1. C6H18Cr2N12 (space group R-3, no. 148): HSE CBM effective mass 3.05 m_e
2. YLuTa2N4O2 (space group Fmm2, no. 42), with the lattice vectors of LaLuTa2N4O2: mBEEF CBM effective mass 0.50 m_e
3. C10H10Ru (space group Pnma): LAK CBM effective mass 1.19 m_e
4. C12H24N2S2 (space group P-1, no. 2): r²SCAN+D3(BJ)-ATM+SOC CBM effective mass 3.55 m_e